Task: estimate the HSE06 result for V_O near the orthorhombic HfO2(100)/amorphous Al2O3 interface (o-HfO2, d = 2.1 Å from interface 2, 3 Hf neighbours) (remark: one site in one model; this method missed its lab check).
Answer: vertical level for charge +1 → 0 above the VBM of orthorhombic HfO2 5.00 eV, lattice relaxation energy following the vertical +1 → 0 transition 1.05 eV, vertical level for charge 0 → +1 above the VBM of orthorhombic HfO2 2.88 eV, lattice relaxation energy following the vertical 0 → +1 transition 1.07 eV and mass-weighted atomic displacement on charge capture or emission, ΔQ (+1/0) 3.5 amu^½ Å